Calculated properties

compound	case	functional	remark	E_seg vs. substitutional solute in bulk Rh (E_seg < 0: segregation favored) [eV]
fcc Rh symmetric tilt Σ5 (310)/[001] GB with F solute	segregation site: most open Rh, boundary area per solute atom = 0.91 nm²	r²SCAN	this method missed its lab check	-1.23